Computed values

MnInScSe3 (110) in Cmcm, no. 63, 3.7 Å thick film
functional: r2SCAN
remark: not the ground state
IP: 4.52 eV

potassium hexafluoronickelate(IV) in Fm-3m, no. 225, (110)-oriented surface, 11.4 Å thick film
functional: r2SCAN+rVV10
IP: 8.57 eV

potassium ditungstate (010) in P2_1/c, no. 14, 13.7 Å thick film
functional: HSE06
IP: 6.42 eV

Cd3SSeTe in Cc, (010) surface, 3.8 Å film
functional: r2SCAN+D4
IP: 5.75 eV